MoSSe (P-3m1, #164), 2D sheet, 4 layers thick
functional: LDA
electron affinity: 4.13 eV

titanium dioxide-II (Pbcn, #60), (001)-oriented surface, film thickness 4.9 Å
functional: PBE
electron affinity: 4.49 eV
measured: TiO2 (rutile, P42/mnm): electron affinity 4 eV (single crystal, derived from Au barrier height, assuming effective mass 9 m0, Au Schottky barrier)

HfSSe (P3m1, #156), 2D sheet, 3 layers thick
functional: LDA
remark: doubtful
electron affinity: 5.63 eV

In3Ga2P4As (Imm2, #44), (010)-oriented surface, film thickness 8.1 Å
functional: r²SCAN
electron affinity: 4.01 eV